* ZnCuBa₂O₄ (space group P4/mmm, #123): vdW-DF-cx (remark: doubtful: it includes the strain energy of another functional's geometry) enthalpy of formation -2.05 eV per atom